First-principles data

At the DD-PBE0 on HSE06 geometries level, Ni at a substitutional site in silicon-I (charge -1, spin 1/2, about Cs symmetry, nucleus: Si with 1 Ni at 2.23 Å and 3 Si at 2.31 to 2.40 Å, 2.23 Å from the atom with the most spin) (remark: not the lowest state that a search found; the ground state is unsure; the isotropic part lacks core polarization) shows a ²⁹Si a_iso of 17.0 MHz and an anisotropic HF interaction constant b for ²⁹Si (defined by A∥ = a + 2b) of 1.27 MHz.